DFT results

At the Meep, on r2SCAN with the gap of G0W0@r2SCAN level, Mg2CdSe3 (Cc) (gap: G0W0, wavelength: 193, period: 100, width: 30, height: 150) shows a WGP extinction ratio at λ = 193 nm of 41.4 dB and a transmittance of the wire-grid polarizer at 193 nm of 18 %.

At the Meep, on r2SCAN level, Au3Pb (I4/mmm) shows a WGP extinction ratio at λ = 193 nm of 12.4 dB and a transmittance of the wire-grid polarizer at 193 nm of 25 %.